free-standing fluorite (Fm-3m) CeO₂(111) slab with 5 cation layers, after adsorption of 3 NH₃ per 51 Å² on each of the two surfaces by r2SCAN+rVV10 (remark: not checked against measurements; some molecules are loosely bound and turn easily; sensitive to the arrangement of H; the k-mesh can miss a band edge) -> χ (bulk CBM, two-surface average) 3.04 eV
a free-standing (001) film of 6 cation layers cut from polar orthorhombic (Pca21) Hf0.5Zr0.5O2, polar axis c, Hf and Zr in alternate planes, 1×2 cell, with 1 × (F⁻ added on the positive face and O replaced by F on the negative face) per 53 Å² cell by r2SCAN+rVV10 (remark: not checked against measurements; the k-mesh can miss a band edge) -> E_ea relative to the bulk conduction-band edge (negatively polarised face) 3.25 eV
free-standing (001) slab of nonpolar orthorhombic (Pbcn) ZrO₂ with 6 cation layers, top and bottom surfaces each with 1 H₂O added per 28 Å², Miller indices of the 5.0 × 5.6 × 5.2 Å cell by one-shot HSE06 on r2SCAN+rVV10 orbitals and geometries (remark: not checked against measurements; the Pbcn crystal isn't quite a minimum; it may have no barrier to the lower form; sensitive to the arrangement of H; only metastable; the k-mesh can miss a band edge) -> electron affinity E_vac − E_C (avg. of both sides) 1.45 eV
vacuum-separated HfO₂ (1̄11) slab containing 3 cation layers and constructed from the monoclinic structure (space group P21/c), after adsorption of 4 H₂O per 44 Å² on each of the two surfaces by one-shot HSE06 on r2SCAN+rVV10 orbitals and geometries (remark: not checked against measurements; some molecules are loosely bound and turn easily; sensitive to the arrangement of H; the k-mesh can miss a band edge) -> χ (bulk CBM, two-surface average) 0.47 eV